formula & system & theory & remark & result \\
\hline
amorphous In-Ga-Zn oxide (In:Ga:Zn = 4:2:3) & O atom (bonded to 2 In and 1 Zn; 3.05 Å from the defect) at an O vacancy (charge +2; the missing O was bonded to 2 In, 1 Ga and 1 Zn; nearest metals In at 2.1 Å, Zn at 2.3 Å, Ga at 2.5 Å, In at 2.7 Å and In at 3.4 Å) & LAK on r2SCAN geometries & such values missed their lab check; a learned potential made the glass & quadrupole coupling C_Q of ¹⁷O 5.03 MHz \\
decomposition of surface-bound (CH$_{3}$)$_{3}$CNH$_{2}$ to surface-bound CH$_{3}$C(CH$_{2}$)(CH$_{3}$)NH$_{2}$ and H on Mo(110) with 10.7 coadsorbed CO per nm² & 1.12 nm² cell & harmonic transition-state theory on rev-vdW-DF2 & this method missed its lab check on clean surfaces' barriers; may be too fast, as any rise to the separated fragments isn't counted & log10 of the forward rate constant in s⁻¹ (200 °C) 3.4; log10 of the forward rate constant in s⁻¹ (300 °C) 4.5; log10 of the forward rate constant in s⁻¹ (400 °C) 5.2 \\
β-Si$_{3}$N$_{4}$(0001) with 6.0 × 10^14 cm⁻² NH$_{2}$ and 6.0 × 10^14 cm⁻² NH & etch step (*N)2(*NH)SiF + HF(g) + NH3(g) → (*N)(*NH)SiF2 + *NH + NH3(g) (HF breaking the Si-N back bond (to *N), with NH3 as the proton's relay), 1.50 nm² cell & ωB97M-V//r2SCAN+rVV10 with a CCSD(T) cluster correction & r2SCAN+rVV10 missed its lab check on barriers; a higher saddle may lie on the way; the saddle covers only a later part of the step; the saddle covers only part of the step & reverse barrier (from the adsorbed products) 0.30 eV \\
Ru(0001), with a quarter layer of O in hcp hollows (2×2) & surface Ru atom (bonded to 9 Ru, and to O of the adsorbate; 1.2 Å below the adsorbate-free surface's top heavy atom) beside intact adsorbed SiMe3(OH), coverage 0.99 per nm² & r2SCAN+rVV10 & - & shortest bond length Ru-Ru 2.57 Å; longest bond length Ru-Ru 2.72 Å; bond length Ru-O (to the adsorbate) 2.22 Å \\
low quartz (silica) & $\mathrm{F_{O}}$-$\mathrm{Mg_{Si}}$ complex, net spin 0 μB at charge +1 and 1 μB at charge 0 & HSE06 & it has rearranged away from the named sites; such values missed their lab check & relaxation energy (charge 0, from the geometry of charge +1) 5.53 eV \\
C-type scandium oxide & $\mathrm{Mg_{Sc}}$-$\mathrm{N_{O}}$ complex, charge +1, C1 symmetry, atom: the defect's Mg, with 5 O and 1 N as neighbours & r2SCAN & - & on-site force constant (stiffest axis, with all other atoms held) 13.6 eV/Å²; on-site force constant (middle axis, with all other atoms held) 11.9 eV/Å²; on-site force constant (softest axis, with all other atoms held) 8.05 eV/Å² \\
O vacancy with added F near the interface of Al$_{2}$O$_{3}$ on cation-terminated In$_{0.5}$Ga$_{0.5}$As(001) & 0.1 Å into the In0.5Ga0.5As from interface 1, the upper cation-terminated (001) face of In0.5Ga0.5As against Al2O3 & TASK & one site in one model; one charge is only metastable; includes a wider rearrangement of the stack; the same calculation in HSE06 missed its lab check & transition level above valence band of In0.5Ga0.5As (+1/0) 1.25 eV; transition level above valence band of In0.5Ga0.5As (+1/-1) 0.93 eV \\
aqueous conversion of [Hg(C10H12N2O8)(H2O)]²⁻ (distorted capped trigonal prismatic, singlet, ligand bound by 2 amine N and 4 carboxyl O) to [Hg(C10H12N2O8)]²⁻ (octahedral, singlet, ligand bound by 2 amine N and 4 carboxyl O) & balanced by liquid water; ligand, in any protonation state: ethylenediaminetetraacetate & LC-ωPBE-D3(BJ)/SMD//B3LYP-D4 with no outer waters & not checked against measurements & standard Gibbs energy change at 25 °C -7.1 kJ/mol \\